First-principles data

gallium phosphide, Si-on-Ga substitution (SiGa), 25% Si doping by PBE+D3 (remark: doubtful) => net μ_spin per cell 0.000 μB, highest spin magnetic moment among all atomic sites 0.000 μB
HfZrCrN3 (P3m1, trigonal) by PBE => electronic density of states near the Fermi level (within about 0.4 eV) 0.302 states/eV per atom, highest spin magnetic moment among all atomic sites 1.866 μB
(100) barium monosilicide surface (Cmcm, orthorhombic), 12.3 Å thick film by r2SCAN => average nearest-neighbor distance 2.929 angstrom, film thickness (nucleus to nucleus) 10.15 angstrom, shortest interatomic distance 2.433 angstrom
TiO2-II (Pbcn), neutral Ti vacancy, 24-atom cell, O-rich by MACE-MPA-0 (machine-learned potential) => ΔEf 4.77 eV
hexagonal pentatantalum trisilicide (P6_3/mcm, hexagonal), Nb-on-Ta substitution (NbTa) (8-fold site), 1 in every 20 substituted by PBEsol => electronic density of states near the Fermi level (within about 0.4 eV) 0.623 states/eV per atom
Sc2In2Al3GaN8 (C2/m, monoclinic) by PET-MAD-S 1.6 (machine-learned potential) => speed of sound (shear waves, polycrystal) 4.881 km/s, Debye characteristic temperature from elastic data 743.8 K
CuIrO3 (R-3c) by PBE+U => calculated E_gap 0.00 eV
Sr2CaTeO6 (P2_1/c, monoclinic), N-on-O substitution (NO) (site 3 of 3), 4.17% N doping by PBEsol => cell length a 5.792 angstrom, b-axis lattice constant 5.872 angstrom, c-axis lattice parameter 10.05 angstrom, mean shortest interatomic distance from the doping site 1.979 angstrom, change in cell volume per atom 0.591 %
stishovite (SiO2) (P42/mnm), (001) surface, 5.4 Å film by SevenNet-0 (machine-learned potential) => E_surf 0.68 J/m^2; vs lab value: SiO2 (amorphous): mean surface energy 0.26 J/m² (siloxane (Si-O-Si) surface)
Fe2SeTe (P-6m2, hexagonal) by WC (remark: doubtful: it includes the strain energy of another functional's geometry) => ΔHf -0.02 eV atom⁻¹
(110) Fe5Co4Ni surface (P4/mmm, tetragonal), 5.9 Å thick film by r2SCAN (remark: doubtful) => electronic density of states near the Fermi level (within about 0.2 eV) 0.474 states/eV per atom, spin polarization P close to the Fermi level -52.92 %
W3MoS8 (Pmm2, orthorhombic), neutral S antisite on the W site (SW) (site 2 of 3), 24 atoms/cell by PBE0 => calculated E_gap (HOMO-LUMO) 1.094 eV
alpha-LiGaO2 (R-3m), (11-20) surface, 8.7 Å film by SevenNet-l3i5 (machine-learned potential) => E_surf 1.36 J/m^2
(100) TiNbO4 surface (I-4m2, tetragonal), 7.8 Å thick film by PBEsol => average nearest-neighbor distance 1.878 angstrom, film thickness (nucleus to nucleus) 6.195 angstrom, shortest interatomic distance 1.785 angstrom
Zr3TiO8 (I-42m, tetragonal) by PBE => ΔHf -3.30 eV atom⁻¹
matlockite-type calcium hydride bromide, freestanding sheet, thickness of 2 layers by PBE => calculated Eg^dir 4.242 eV